| Compound | Space group | Theory | Remark | Result |
|---|---|---|---|---|
| Ni2RuIr | I-4m2 | r²SCAN | - | interband ε2 at 0.5 eV 85; interband ε2 at 0.75 eV 70; interband ε2 at 1 eV 69; interband ε2 at 1.25 eV 61; interband ε2 at 1.5 eV 67; interband ε2 at 2 eV 50 |
| YHfCu2Ga2 | P-6m2 | r²SCAN | - | EFG Vzz (Y) -6.45 ×10²¹ V/m²; yttrium electric field gradient (EFG) asymmetry parameter 0.00; EFG Vzz (Hf) -4.46 ×10²¹ V/m²; hafnium electric field gradient (EFG) asymmetry parameter 0.00; modulus of the hafnium nuclear quadrupole coupling e²Qq/h 363 MHz; highest Hf NQR frequency 77.8 MHz |
| C11H21O2P | P-1 | r2SCAN+rVV10 | - | EFG Vzz (P) -1.33 ×10²¹ V/m²; phosphorus electric field gradient (EFG) asymmetry parameter 0.18 |
| TiAl | Pnma | r²SCAN | - | single-crystal elastic constant C11 217 GPa; single-crystal elastic constant C12 94.1 GPa; single-crystal elastic constant C13 18.6 GPa; single-crystal elastic constant C22 219 GPa; single-crystal elastic constant C23 39.4 GPa; single-crystal elastic constant C33 299 GPa |
| Ca2Ag3Ge2 | C2/m | r²SCAN | - | 3d-projected local density of states at the Fermi level per eV per calcium atom 0.27; 4d-projected local density of states at the Fermi level per eV per silver atom 0.043; 4s-projected local density of states at the Fermi level per eV per germanium atom 0.025; 4p-projected local density of states at the Fermi level per eV per germanium atom 0.40 |
| Rb5ErMo4O16 | P2/c | r2SCAN shifted to the HSE06 gap | 4f levels left out | direct absorption edge (α = 1 μm⁻¹) 5.68 eV; calculated absorption onset energy minus bandgap 0.08 eV; direct absorption edge (α = 10 μm⁻¹) 5.93 eV; direct optical absorption coefficient α at λ = 589 nm 0.00 per μm; ideal solar cell efficiency for a 0.5 μm thick absorber with direct absorption only 0.0 % |
| Hf6MoZn5 | Cmmm | r²SCAN | - | average Bader volume of Hf 16.1 Å3; average Bader volume of Mo 23.0 Å3; average Bader volume of Zn 18.9 Å3 |
| ZrRh4Zn3 | R-3m | r²SCAN | - | interband ε2 at 3 eV 16; interband ε2 at 5 eV 8.6 |
| rock-salt MgS | - | r²SCAN | - | Pugh's ductility index (B/G) 1.39; speed of longitudinal sound waves 7.67 km/s; transverse sound velocity 4.65 km/s; average speed of sound 5.14 km/s; Debye temp. 588 K; minimum lattice thermal conductivity κ_min 1.4 W/m·K |
| Sr2Ru12P7 | P-6 | r²SCAN | - | resistivity–mean free path product along the worst axis 89.4 ×10⁻¹⁶ Ω m² |
| Cs2AgErCl6 | Fm-3m | r2SCAN+rVV10 | - | VB1–VB2 splitting 0.00 eV |
| Li2AgScF6 | R3 | r²SCAN | - | EFG Vzz (Ag) 5.16 ×10²¹ V/m²; silver electric field gradient (EFG) asymmetry parameter 0.00; EFG Vzz (Sc) 1.33 ×10²¹ V/m²; scandium electric field gradient (EFG) asymmetry parameter 0.00; modulus of the scandium nuclear quadrupole coupling e²Qq/h 7.05 MHz; highest Sc NQR frequency 1.51 MHz |